First-principles data

Crystal; Space group; Theory; Density [g/cm^3]; Energy relative to competing phases [meV atom⁻¹]; Atomization energy per atom [eV atom⁻¹]; lab value
Cu₂SiSe₃; No. 9; r²SCAN; 5.25; 19; 3.69; density 5.15 g/cm³ (β, monoclinic)